formula  space group  system  theory  remark  result
3C-SiC  F-43m  interstitial Cl, charge +1, no free-carrier scattering, 1e20 defects/cm³  HSE06 (partly with r2SCAN force constants) + T-matrix and Boltzmann transport  the same calculation in r2SCAN missed its lab check on dopants that give free carriers; the defect's scattering is probably a little low; from a small supercell, whose images affect the defect strongly  mean phonon-defect scattering rate from the force-constant change alone (2 THz) 0.078 ns⁻¹; mean phonon-defect scattering rate from the force-constant change alone (3 THz) 0.47 ns⁻¹; mean phonon-defect scattering rate from the force-constant change alone (4 THz) 2.0 ns⁻¹; mean phonon-defect scattering rate from the force-constant change alone (6 THz) 20 ns⁻¹; mean phonon-defect scattering rate from the force-constant change alone (8 THz) 110 ns⁻¹; mean phonon-defect scattering rate from the force-constant change alone (12 THz) 84 ns⁻¹
C  No. 227  Rh_C, charge state +1, free-carrier scattering neglected, defect concentration 1 × 10²⁰ cm⁻³  r2SCAN + T-matrix and Boltzmann transport  this method missed its lab check on dopants that give free carriers  mean phonon-defect scattering rate from the force-constant change alone (4 THz) 0.13 ns⁻¹; mean phonon-defect scattering rate from the force-constant change alone (6 THz) 0.71 ns⁻¹; mean phonon-defect scattering rate from the force-constant change alone (8 THz) 2.6 ns⁻¹; mean phonon-defect scattering rate from the force-constant change alone (12 THz) 37 ns⁻¹; mean phonon-defect scattering rate from the force-constant change alone (16 THz) 150 ns⁻¹; mean phonon-defect scattering rate from the force-constant change alone (24 THz) 92 ns⁻¹
sapphire (Al2O3)  -  As_i, charge state +3, free-carrier scattering neglected, defect concentration 1 × 10²⁰ cm⁻³  PBEsol (partly with r2SCAN force constants) + T-matrix and Boltzmann transport  the same calculation in r2SCAN missed its lab check on dopants that give free carriers; the defect's scattering is probably a little low  mean phonon-defect scattering rate from the force-constant change alone (2 THz) 1.5 ns⁻¹; mean phonon-defect scattering rate from the force-constant change alone (3 THz) 7.7 ns⁻¹; mean phonon-defect scattering rate from the force-constant change alone (4 THz) 31 ns⁻¹; mean phonon-defect scattering rate from the force-constant change alone (6 THz) 310 ns⁻¹; mean phonon-defect scattering rate from the force-constant change alone (8 THz) 310 ns⁻¹; mean phonon-defect scattering rate from the force-constant change alone (12 THz) 280 ns⁻¹
ZnInGaO4  No. 160  Au_Ga, ordered model, charge q = 0, n_def = 1×10²⁰ cm⁻³  r2SCAN + T-matrix and Boltzmann transport  this method missed its lab check; the real, disordered material conducts heat much less well  mean phonon-defect scattering rate from the force-constant change alone (0.5 THz) 0.017 ns⁻¹; mean phonon-defect scattering rate from the force-constant change alone (1 THz) 0.25 ns⁻¹; mean phonon-defect scattering rate from the force-constant change alone (1.5 THz) 1.4 ns⁻¹; mean phonon-defect scattering rate from the force-constant change alone (2 THz) 9.2 ns⁻¹; mean phonon-defect scattering rate from the force-constant change alone (3 THz) 56 ns⁻¹; mean phonon-defect scattering rate from the force-constant change alone (4 THz) 49 ns⁻¹